Simulation summary

SCAN gives triclinic ordered Mg0.5Zn0.25Cd0.25O (#2) (remark: doubtful: it includes the strain energy of another functional's geometry) a formation enthalpy of -2.17 eV/atom. r2SCAN+D3(BJ) predicts that cubic AuAg3Te2 (#214) (remark: doubtful: it includes the strain energy of another functional's geometry) has a formation enthalpy of -0.08 eV/atom. HSE06 predicts that Hf4Si2CP (P-3m1) has a formation enthalpy of -0.84 eV/atom. r2SCAN predicts that rhombohedral Ag5Ti2 (#166) has a formation enthalpy of 0.02 eV/atom. PBEsol predicts that orthorhombic Ni2MnHf2 (#71) has a formation enthalpy of -0.32 eV/atom. HSE06 gives InGa6Sb7 (R3) a formation enthalpy of -0.24 eV/atom. r2SCAN predicts that rhombohedral CdZnCaSO6 (#146) has a formation enthalpy of -1.57 eV/atom. PBEsol predicts that FeNiPt6 (I4/mmm) has a formation enthalpy of -0.12 eV/atom. PBEsol predicts that Be3PbS4 (P-43m) has a formation enthalpy of -0.59 eV/atom. PBEsol+D3(BJ) predicts that Ag6ZnGa (P4/mmm) has a formation enthalpy of -0.04 eV/atom. PET-OMat-S (machine-learned potential) predicts that tetragonal Pd3CoSr2Ge4 (#115) has a formation enthalpy of -0.58 eV/atom. HSE06 gives hexagonal IrZrSb (#189) a formation enthalpy of -0.86 eV/atom. SevenNet-l3i5 (machine-learned potential) predicts that tetragonal NiFe3Co4 (#115) has a formation enthalpy of -0.06 eV/atom. MACE-MPA-0 (machine-learned potential) gives BaCaSn2O6 (P4/mmm) a formation enthalpy of -2.28 eV/atom. rVV10 predicts that trigonal Zr3VS7Se (#156) has a formation enthalpy of -1.42 eV/atom. MACE-MPA-0 (machine-learned potential) gives NTe (Cmcm) (started as P21/c) (remark: doubtful: it includes the strain energy of another functional's geometry) a formation enthalpy of 0.87 eV/atom. rev-vdW-DF2 gives hexagonal CoFeSi (#194) a formation enthalpy of -0.36 eV/atom. MACE-MPA-0 (machine-learned potential) gives Ce4IrSeS2 (P2/m) a formation enthalpy of -1.60 eV/atom. WC gives orthorhombic ordered YSi0.5Ge0.5 (#38) a formation enthalpy of -0.96 eV/atom. r2SCAN+rVV10 gives trigonal VTiS2Se2 (#164) a formation enthalpy of -1.22 eV/atom. LDA gives Ca3Au2Zn2Sb4 (P-3m1) (remark: doubtful: it includes the strain energy of another functional's geometry) a formation enthalpy of -0.64 eV/atom. SevenNet-l3i5 (machine-learned potential) predicts that tetragonal ordered In0.5Al0.5Ag3 (#123) has a formation enthalpy of -0.05 eV/atom. r2SCAN predicts that ScHfNi4Al2 (P-6m2) has a formation enthalpy of -0.62 eV/atom. r2SCAN-L predicts that trigonal ordered SnS0.5Se1.5 (#156) (remark: doubtful: it includes the strain energy of another functional's geometry) has a formation enthalpy of -0.15 eV/atom.